Simulation summary

Calculations on the band of the C-C stretch of CH3 bonded to C (mixed with the rock of CH3 bonded to C; skeletal bend at C bonded to three C and O; the higher in wavenumber of 2 such; 2 modes per cell) at the reacting site after the step O-HfCl3* + tBuOH → O-HfCl2(OtBu)* + HCl (earlier: HfCl4 binds at O-H and loses Cl as HCl) on α-cristobalite SiO₂(101) slab bearing 4.9 single silanols (≡Si-OH) per square nanometer of surface (cell area 1.6 nm²) with r2SCAN+rVV10 (remark: not checked against measurements; the product may have lower forms) yield an IR intensity per cell with the field normal to the surface of 8.8 km/mol.

Calculations on the band of the Ge-P stretch of PH2 bonded to Ge (one mode per cell) at the reacting site after the step PH3(g) → PH2* + H* (at the two atoms of one dimer (bare Ge and bare Ge)) on clean Ge(001)-2×1 (2.6 nm² cell) with r2SCAN+rVV10 (remark: not checked against measurements; the product may have lower forms) yield an IR intensity per cell with the field normal to the surface of 1.3 km/mol.

Calculations on the band of the bend of SiH bonded to two Cl and Si (the lower in wavenumber of 2 such; one mode per cell) at the reacting site after the step SiHCl3(g) → SiHCl2* + Cl* (at the two atoms of one dimer (bare Si and bare Si)) on Si(001)-(2×1):Cl surface (termination intact outside the sites involved) (cell area 2.4 nm²) with r2SCAN+rVV10 (remark: not checked against measurements; the product may have lower forms) yield an IR intensity per cell with the field normal to the surface of 52 km/mol.

With r2SCAN+rVV10, we obtain for the band of the C-O stretch of O bonded to C and Ru (mixed with the C-C stretch of CH bonded to two C and Ru; the lower in wavenumber of 2 such; one mode per cell) at the reacting site after the step Cu(acac)2 → Cu(acac)* + acac* on bare Ru(0001) surface (cell area 1.0 nm²) (remark: not checked against measurements; the product may have lower forms) an IR intensity per cell with the field normal to the surface of 2.6 km/mol.

Calculations on the band of the symmetric Ti-O stretch of O bonded to three Ti (the lower in wavenumber of 2 such; 11 modes per cell) on TiN(111), with a full layer of O in the places of the next N (0.9 nm² cell) with rev-vdW-DF2 (remark: not checked against measurements; an idealized termination) yield an IR intensity per cell with the field normal to the surface of 0.0 km/mol.

Calculations on the band of the O-H stretch of hydrogen-bonded OH bonded to two Hf (the higher in wavenumber of 2 such; one mode per cell) at the reacting site after the step O-H* + SiCl4 → O-SiCl3* + HCl on hydroxylated (1̄11)-oriented monoclinic HfO₂ surface with 2.3 × 10¹⁴ terminal and 2.3 × 10¹⁴ bridging OH per cm² (cell area 1.3 nm²) with rev-vdW-DF2 (remark: not checked against measurements; the product may have lower forms) yield an IR intensity per cell with the field normal to the surface of 40 km/mol.

With rev-vdW-DF2, we obtain for the band of the bend of IrH bonded to 9 Ir (the lower in wavenumber of 2 such; one mode per cell) at the reacting site before the step Me* + H* → CH4 (earlier: CH4 dissociates at a bond to H) on bare Ir(111) surface (cell area 1.0 nm²) (remark: not checked against measurements) an IR intensity per cell with the field normal to the surface of 0.0 km/mol.

With r2SCAN+rVV10, we obtain for the band of the symmetric Rh-C stretch of CH bonded to two C and Rh (mixed with the skeletal bend at CH bonded to two C and Rh; 2 modes per cell) at the reacting site after the step RuCp2 → Ru(C5H5)* + C5H5* on bare Rh(111) (1.0 nm² cell) (remark: not checked against measurements; the product may have lower forms) an IR intensity per cell with the field normal to the surface of 0.2 km/mol.

Calculations on the band of the N-H stretch of weakly hydrogen-bonded NH bonded to two Si (one mode per cell) at the reacting site after the step O-H* + SiMe3(NMe2) → O-SiMe3* + HNMe2 on β-Si₃N₄(0001) functionalized with OH at 6.0/nm² and NH at 6.0/nm² (cell area 1.5 nm²) with r2SCAN+rVV10 (remark: not checked against measurements; the product may have lower forms) yield an IR intensity per cell with the field normal to the surface of 26 km/mol.

Calculations on the band of the O-H stretch of OH bonded to two Al (one mode per cell) at the reacting site after the step O-SiMe3* + TiCl4 → O-TiCl3* + SiMe3Cl (earlier: SiMe3(NMe2) binds at O-H and loses NMe2 as HNMe2) on hydroxylated α-Al₂O₃(0001) with a bridging OH density of 15.3 nm⁻² (cell area 1.4 nm²) with rev-vdW-DF2 (remark: not checked against measurements; the product may have lower forms) yield an IR intensity per cell with the field normal to the surface of 13 km/mol.

Calculations on the band of the antisymmetric N-C stretch of CH3 bonded to N (mixed with the rock of CH3 bonded to N; the 2nd highest in wavenumber of 3 such; one mode per cell) at the reacting site after the step Hf(NMe2)4 → Hf(NMe2)3* + NMe2* on bare AlN(101̄0) surface with no adsorbates (cell area 0.9 nm²) with rev-vdW-DF2 (remark: not checked against measurements; the product may have lower forms) yield an IR intensity per cell with the field normal to the surface of 0.3 km/mol.

Calculations on the band of the symmetric stretch of H bonded to B and Mo (mixed with the antisymmetric stretch of H bonded to B and Mo; the 2nd highest in wavenumber of 3 such; one mode per cell) at the reacting site after the step BH3 → BH2* + H* on bare Mo(110) surface (cell area 1.1 nm²) with rev-vdW-DF2 (remark: not checked against measurements; the product may have lower forms) yield an IR intensity per cell with the field normal to the surface of 0.0 km/mol.